First-principles data

Within r2SCAN meta-GGA, Sr2GaTe4 (space group P2_1/m) is found to have a lattice constant a of 8.031 Å, a lattice constant b of 6.649 Å, a lattice constant c of 9.361 Å, a density of 5.246 g/cm³, a mean distance to the nearest neighbour of 2.837 Å and a β of the conventional cell of 106.9 °.
Within r2SCAN meta-GGA, Au substituting for Te in beta-TeO3 (12.5% Au) is found to have a lattice constant a of 4.931 Å, a lattice constant c of 13.11 Å, a mean distance from the doped site to its 6 nearest neighbours of 1.984 Å and a change in volume per atom of -0.326 %.